Computed values

bare α-quartz SiO2(0001), closed by siloxane bridges, intact adsorbed AlCl3, coverage 0.70 per nm² by r2SCAN on r2SCAN+rVV10 geometries → adsorbate-induced vacuum level shift relative to the adsorbate-free surface 0.83 eV
amorphous HfO2 with 6.7 F per nm², adsorbed atomic O, coverage 0.84 per nm² by r2SCAN on r2SCAN+rVV10 geometries (remark: one small patch, and a learned potential made the glass; the surface is metastable, as it has a lower form; a bond of the surface opens) → adsorbate-induced vacuum level shift relative to the adsorbate-free surface 0.19 eV